At the PBEsol+DMFT level, La2PdZnAs2O2 (space group P-4m2) (+0.8% uniaxial strain along [100]) shows a largest lasting moment of a d shell in the paramagnet of 0.057 μB, a largest instantaneous moment of a d shell of 0.769 μB and a mass enhancement of the quasiparticles of 1.022.
At the PBEsol+DMFT level, TaNb2W3 (space group P4/mmm) shows a largest lasting moment of a d shell in the paramagnet of 0.064 μB, a largest instantaneous moment of a d shell of 1.705 μB and a mass enhancement of the quasiparticles of 1.023.
According to PBEsol+DMFT, 2H-CrS2 has a largest lasting moment of a d shell in the paramagnet of 0.071 μB and a largest instantaneous moment of a d shell of 1.957 μB.
According to PBEsol+DMFT, PtCuNi2 (space group P4/mmm) has a largest lasting moment of a d shell in the paramagnet of 0.354 μB, a largest instantaneous moment of a d shell of 1.040 μB and a mass enhancement of the quasiparticles of 2.001.